| formula | system | theory | remark | result |
|---|---|---|---|---|
| gaseous Ga(OAc)3 | name: tris(acetato)gallium | binary-encounter-Bethe (BEB) theory on G0W0 levels//ωB97X-D3(BJ) | not checked against measurements | Maxwellian EII rate coefficient at kT_e = 2 eV 2.8e-16 m³/s; Maxwellian EII rate coefficient at kT_e = 3 eV 2.9e-15 m³/s; Maxwellian EII rate coefficient at kT_e = 5 eV 2.4e-14 m³/s; Maxwellian EII rate coefficient at kT_e = 10 eV 1.5e-13 m³/s |
| gaseous Ta(O)H | name: hydridooxotantalum | binary-encounter-Bethe (BEB) theory on G0W0 levels//ωB97X-D3(BJ) | not checked against measurements; a ground state's spin is unsure | Maxwellian EII rate coefficient at kT_e = 2 eV 5.9e-16 m³/s; Maxwellian EII rate coefficient at kT_e = 3 eV 3.5e-15 m³/s; Maxwellian EII rate coefficient at kT_e = 5 eV 1.7e-14 m³/s; Maxwellian EII rate coefficient at kT_e = 10 eV 7e-14 m³/s |
| gaseous Mn(iPr-amd) | name: (N,N'-diisopropylacetamidinato)manganese | binary-encounter-Bethe (BEB) theory on G0W0 levels//ωB97X-D3(BJ) | not checked against measurements | Maxwellian EII rate coefficient at kT_e = 2 eV 1.9e-15 m³/s; Maxwellian EII rate coefficient at kT_e = 3 eV 9.8e-15 m³/s; Maxwellian EII rate coefficient at kT_e = 5 eV 4.9e-14 m³/s; Maxwellian EII rate coefficient at kT_e = 10 eV 2.3e-13 m³/s |
| gaseous Ga(O2CH)2 | name: bis(formato)gallium | binary-encounter-Bethe (BEB) theory on G0W0 levels//ωB97X-D3(BJ) | not checked against measurements | Maxwellian EII rate coefficient at kT_e = 2 eV 2.3e-16 m³/s; Maxwellian EII rate coefficient at kT_e = 3 eV 1.9e-15 m³/s; Maxwellian EII rate coefficient at kT_e = 5 eV 1.3e-14 m³/s; Maxwellian EII rate coefficient at kT_e = 10 eV 7.4e-14 m³/s |
| gaseous CF3CH2CF3 | name: 1,1,1,3,3,3-hexafluoropropane | binary-encounter-Bethe (BEB) theory on G0W0 levels//ωB97X-D3(BJ) | not checked against measurements | Maxwellian EII rate coefficient at kT_e = 2 eV 2.2e-17 m³/s; Maxwellian EII rate coefficient at kT_e = 3 eV 4.1e-16 m³/s; Maxwellian EII rate coefficient at kT_e = 5 eV 5.2e-15 m³/s; Maxwellian EII rate coefficient at kT_e = 10 eV 4.5e-14 m³/s |
| gaseous As(OH)(OiPr)2 | name: hydroxydiisopropoxyarsine | binary-encounter-Bethe (BEB) theory on G0W0 levels//ωB97X-D3(BJ) | not checked against measurements | Maxwellian EII rate coefficient at kT_e = 2 eV 4.1e-16 m³/s; Maxwellian EII rate coefficient at kT_e = 3 eV 3.9e-15 m³/s; Maxwellian EII rate coefficient at kT_e = 5 eV 2.9e-14 m³/s; Maxwellian EII rate coefficient at kT_e = 10 eV 1.7e-13 m³/s |
| gaseous SnFI | name: fluoroiodotin | binary-encounter-Bethe (BEB) theory on G0W0 levels//ωB97X-D3(BJ) | not checked against measurements | Maxwellian EII rate coefficient at kT_e = 2 eV 5.2e-16 m³/s; Maxwellian EII rate coefficient at kT_e = 3 eV 3.7e-15 m³/s; Maxwellian EII rate coefficient at kT_e = 5 eV 2.1e-14 m³/s; Maxwellian EII rate coefficient at kT_e = 10 eV 9.1e-14 m³/s |
| gaseous Mn(NH2)(CO)3 | name: amidotricarbonylmanganese | binary-encounter-Bethe (BEB) theory on Hartree-Fock orbitals with an ωB97M-V threshold | not checked against measurements | Maxwellian EII rate coefficient at kT_e = 2 eV 3e-16 m³/s; Maxwellian EII rate coefficient at kT_e = 3 eV 2.1e-15 m³/s; Maxwellian EII rate coefficient at kT_e = 5 eV 1.3e-14 m³/s; Maxwellian EII rate coefficient at kT_e = 10 eV 7.3e-14 m³/s |
| gaseous GaMeEt | name: ethyl(methyl)gallium | binary-encounter-Bethe (BEB) theory on G0W0 levels//ωB97X-D3(BJ) | not checked against measurements | Maxwellian EII rate coefficient at kT_e = 2 eV 7.5e-16 m³/s; Maxwellian EII rate coefficient at kT_e = 3 eV 4.2e-15 m³/s; Maxwellian EII rate coefficient at kT_e = 5 eV 2.2e-14 m³/s; Maxwellian EII rate coefficient at kT_e = 10 eV 1e-13 m³/s |
| gaseous Te(OMe)2 | name: dimethoxotellurium | binary-encounter-Bethe (BEB) theory on G0W0 levels//ωB97X-D3(BJ) | not checked against measurements | Maxwellian EII rate coefficient at kT_e = 2 eV 6.9e-16 m³/s; Maxwellian EII rate coefficient at kT_e = 3 eV 4.3e-15 m³/s; Maxwellian EII rate coefficient at kT_e = 5 eV 2.3e-14 m³/s; Maxwellian EII rate coefficient at kT_e = 10 eV 1.1e-13 m³/s |
| gaseous Pt(O2CH) | name: (formato)platinum | binary-encounter-Bethe (BEB) theory on Hartree-Fock orbitals with an ωB97M-V threshold | not checked against measurements; its ionization threshold is unsure | Maxwellian EII rate coefficient at kT_e = 2 eV 2.8e-16 m³/s; Maxwellian EII rate coefficient at kT_e = 3 eV 2.3e-15 m³/s |
| gaseous SeO(OH) | name: hydroxooxoselenium | binary-encounter-Bethe (BEB) theory on G0W0 levels//ωB97X-D3(BJ) | not checked against measurements | Maxwellian EII rate coefficient at kT_e = 2 eV 1.5e-16 m³/s; Maxwellian EII rate coefficient at kT_e = 3 eV 1.2e-15 m³/s; Maxwellian EII rate coefficient at kT_e = 5 eV 8.3e-15 m³/s; Maxwellian EII rate coefficient at kT_e = 10 eV 4.5e-14 m³/s |
| gaseous PtCl2(tmeda) | name: dichloro(tetramethylethylenediamine)platinum | binary-encounter-Bethe (BEB) theory on G0W0 levels//ωB97X-D3(BJ) | not checked against measurements | Maxwellian EII rate coefficient at kT_e = 2 eV 1.9e-15 m³/s; Maxwellian EII rate coefficient at kT_e = 3 eV 1.2e-14 m³/s; Maxwellian EII rate coefficient at kT_e = 5 eV 6.5e-14 m³/s; Maxwellian EII rate coefficient at kT_e = 10 eV 2.9e-13 m³/s |
| gaseous GaCl2(NMe2) | name: dichloro(dimethylamido)gallium | binary-encounter-Bethe (BEB) theory on G0W0 levels//ωB97X-D3(BJ) | not checked against measurements | Maxwellian EII rate coefficient at kT_e = 2 eV 3.8e-16 m³/s; Maxwellian EII rate coefficient at kT_e = 3 eV 3.3e-15 m³/s; Maxwellian EII rate coefficient at kT_e = 5 eV 2.2e-14 m³/s; Maxwellian EII rate coefficient at kT_e = 10 eV 1.2e-13 m³/s |
| gaseous CoCl2(OH) | name: dichloro(hydroxo)cobalt | binary-encounter-Bethe (BEB) theory on Hartree-Fock orbitals with an ωB97M-V threshold | not checked against measurements | Maxwellian EII rate coefficient at kT_e = 2 eV 1e-16 m³/s |
| gaseous Te(NMe2)2 | name: bis(dimethylamido)tellurium | binary-encounter-Bethe (BEB) theory on G0W0 levels//ωB97X-D3(BJ) | not checked against measurements | Maxwellian EII rate coefficient at kT_e = 2 eV 1.4e-15 m³/s; Maxwellian EII rate coefficient at kT_e = 3 eV 7.9e-15 m³/s; Maxwellian EII rate coefficient at kT_e = 5 eV 4.1e-14 m³/s; Maxwellian EII rate coefficient at kT_e = 10 eV 1.8e-13 m³/s |
| gaseous AlMe2(NiPr2) | name: (diisopropylamido)dimethylaluminium | binary-encounter-Bethe (BEB) theory on G0W0 levels//ωB97X-D3(BJ) | not checked against measurements | Maxwellian EII rate coefficient at kT_e = 2 eV 7.9e-16 m³/s; Maxwellian EII rate coefficient at kT_e = 3 eV 6.2e-15 m³/s; Maxwellian EII rate coefficient at kT_e = 5 eV 4.1e-14 m³/s; Maxwellian EII rate coefficient at kT_e = 10 eV 2.1e-13 m³/s |
| gaseous SiF3(OPh) | name: trifluoro(phenoxy)silane | binary-encounter-Bethe (BEB) theory on G0W0 levels//ωB97X-D3(BJ) | not checked against measurements | Maxwellian EII rate coefficient at kT_e = 2 eV 4e-16 m³/s; Maxwellian EII rate coefficient at kT_e = 3 eV 3.1e-15 m³/s; Maxwellian EII rate coefficient at kT_e = 5 eV 2.1e-14 m³/s; Maxwellian EII rate coefficient at kT_e = 10 eV 1.2e-13 m³/s |
| gaseous PhOMe | name: anisole | binary-encounter-Bethe (BEB) theory on G0W0 levels//ωB97X-D3(BJ) | not checked against measurements | Maxwellian EII rate coefficient at kT_e = 2 eV 6.2e-16 m³/s; Maxwellian EII rate coefficient at kT_e = 3 eV 4.3e-15 m³/s; Maxwellian EII rate coefficient at kT_e = 5 eV 2.6e-14 m³/s; Maxwellian EII rate coefficient at kT_e = 10 eV 1.3e-13 m³/s |
| gaseous ZrMeCl | name: chloro(methyl)zirconium | binary-encounter-Bethe (BEB) theory on G0W0 levels//ωB97X-D3(BJ) | not checked against measurements; a ground state's spin is unsure | Maxwellian EII rate coefficient at kT_e = 2 eV 1.2e-15 m³/s; Maxwellian EII rate coefficient at kT_e = 3 eV 6.4e-15 m³/s; Maxwellian EII rate coefficient at kT_e = 5 eV 2.9e-14 m³/s; Maxwellian EII rate coefficient at kT_e = 10 eV 1.2e-13 m³/s |
| gaseous ZnFBr | name: bromofluorozinc | binary-encounter-Bethe (BEB) theory on G0W0 levels//ωB97X-D3(BJ) | not checked against measurements | Maxwellian EII rate coefficient at kT_e = 2 eV 1.3e-16 m³/s; Maxwellian EII rate coefficient at kT_e = 3 eV 1.3e-15 m³/s; Maxwellian EII rate coefficient at kT_e = 5 eV 9.4e-15 m³/s; Maxwellian EII rate coefficient at kT_e = 10 eV 5.1e-14 m³/s |
| gaseous Ti(CF3)4 | name: tetrakis(trifluoromethyl)titanium | binary-encounter-Bethe (BEB) theory on Hartree-Fock orbitals with an ωB97M-V threshold | not checked against measurements; its ionization threshold is unsure | Maxwellian EII rate coefficient at kT_e = 2 eV 4.6e-17 m³/s; Maxwellian EII rate coefficient at kT_e = 3 eV 6.2e-16 m³/s; Maxwellian EII rate coefficient at kT_e = 5 eV 6.9e-15 m³/s; Maxwellian EII rate coefficient at kT_e = 10 eV 6.2e-14 m³/s |
| gaseous AlMe2(NSi2H6) | name: (disilylamido)dimethylaluminium | binary-encounter-Bethe (BEB) theory on G0W0 levels//ωB97X-D3(BJ) | not checked against measurements | Maxwellian EII rate coefficient at kT_e = 2 eV 4.5e-16 m³/s; Maxwellian EII rate coefficient at kT_e = 3 eV 4.1e-15 m³/s; Maxwellian EII rate coefficient at kT_e = 5 eV 2.9e-14 m³/s; Maxwellian EII rate coefficient at kT_e = 10 eV 1.5e-13 m³/s |
| gaseous MoH4 | name: molybdenum tetrahydride | binary-encounter-Bethe (BEB) theory on G0W0 levels//ωB97X-D3(BJ) | not checked against measurements | Maxwellian EII rate coefficient at kT_e = 2 eV 2.7e-16 m³/s; Maxwellian EII rate coefficient at kT_e = 3 eV 2.2e-15 m³/s; Maxwellian EII rate coefficient at kT_e = 5 eV 1.4e-14 m³/s; Maxwellian EII rate coefficient at kT_e = 10 eV 6.4e-14 m³/s |
| gaseous Rh(allyl)(CO)3 | name: (allyl)tricarbonylrhodium | binary-encounter-Bethe (BEB) theory on G0W0 levels//ωB97X-D3(BJ) | not checked against measurements | Maxwellian EII rate coefficient at kT_e = 2 eV 8.6e-16 m³/s; Maxwellian EII rate coefficient at kT_e = 3 eV 5.6e-15 m³/s; Maxwellian EII rate coefficient at kT_e = 5 eV 3.2e-14 m³/s; Maxwellian EII rate coefficient at kT_e = 10 eV 1.6e-13 m³/s |
| gaseous TiClBr | name: bromochlorotitanium | binary-encounter-Bethe (BEB) theory on G0W0 levels//ωB97X-D3(BJ) | not checked against measurements | Maxwellian EII rate coefficient at kT_e = 2 eV 4.1e-16 m³/s; Maxwellian EII rate coefficient at kT_e = 3 eV 3.3e-15 m³/s; Maxwellian EII rate coefficient at kT_e = 5 eV 2e-14 m³/s; Maxwellian EII rate coefficient at kT_e = 10 eV 9.5e-14 m³/s |
| gaseous As(O)H2 | name: dihydridooxoarsenic | binary-encounter-Bethe (BEB) theory on G0W0 levels//ωB97X-D3(BJ) | not checked against measurements | Maxwellian EII rate coefficient at kT_e = 2 eV 1.4e-16 m³/s; Maxwellian EII rate coefficient at kT_e = 3 eV 1.2e-15 m³/s; Maxwellian EII rate coefficient at kT_e = 5 eV 8.2e-15 m³/s; Maxwellian EII rate coefficient at kT_e = 10 eV 4.3e-14 m³/s |
| gaseous MgCl(NiPr2) | name: chloro(diisopropylamido)magnesium | binary-encounter-Bethe (BEB) theory on G0W0 levels//ωB97X-D3(BJ) | not checked against measurements | Maxwellian EII rate coefficient at kT_e = 2 eV 8.3e-16 m³/s; Maxwellian EII rate coefficient at kT_e = 3 eV 6e-15 m³/s; Maxwellian EII rate coefficient at kT_e = 5 eV 3.7e-14 m³/s; Maxwellian EII rate coefficient at kT_e = 10 eV 1.9e-13 m³/s |
| gaseous NbBr | name: niobium monobromide | binary-encounter-Bethe (BEB) theory on Hartree-Fock orbitals with an ωB97M-V threshold | not checked against measurements | Maxwellian EII rate coefficient at kT_e = 2 eV 1.1e-15 m³/s |
| gaseous IrF3Cl | name: chlorotrifluoroiridium | binary-encounter-Bethe (BEB) theory on G0W0 levels//ωB97X-D3(BJ) | not checked against measurements | Maxwellian EII rate coefficient at kT_e = 2 eV 8.5e-17 m³/s; Maxwellian EII rate coefficient at kT_e = 3 eV 1e-15 m³/s; Maxwellian EII rate coefficient at kT_e = 5 eV 9.2e-15 m³/s; Maxwellian EII rate coefficient at kT_e = 10 eV 6.1e-14 m³/s |
| gaseous Cl2O | name: dichlorine monoxide | binary-encounter-Bethe (BEB) theory on G0W0 levels//ωB97X-D3(BJ) | not checked against measurements | Maxwellian EII rate coefficient at kT_e = 2 eV 1.2e-16 m³/s; Maxwellian EII rate coefficient at kT_e = 3 eV 1.2e-15 m³/s; Maxwellian EII rate coefficient at kT_e = 5 eV 9e-15 m³/s; Maxwellian EII rate coefficient at kT_e = 10 eV 5.1e-14 m³/s |
| gaseous PtO(OH)2 | name: dihydroxooxoplatinum | binary-encounter-Bethe (BEB) theory on G0W0 levels//ωB97X-D3(BJ) | not checked against measurements | Maxwellian EII rate coefficient at kT_e = 2 eV 2.2e-16 m³/s; Maxwellian EII rate coefficient at kT_e = 3 eV 1.9e-15 m³/s; Maxwellian EII rate coefficient at kT_e = 5 eV 1.3e-14 m³/s; Maxwellian EII rate coefficient at kT_e = 10 eV 7.2e-14 m³/s |